We ran HSE06-D3(BJ)//r²SCAN+rVV10 on the reaction N-SiH(NMe2)2* + N → N-SiH(NMe2)(NMeCH2)* + NH (hydrogen abstraction by a radical; following N-H* + SiH(NMe2)3 → N-SiH(NMe2)2* + HNMe2; the grafted Si is bonded to one NH of the surface) on (0001)-oriented beta-Si3N4 with surface concentrations of 6.0 NH2/nm2 and 6.0 NH/nm2 (calculated in a cell of 1.50 square nanometers) (remark: not checked against measurements; its electronic state is in doubt) and found that its reverse barrier from the adsorbed products is 0.37 eV.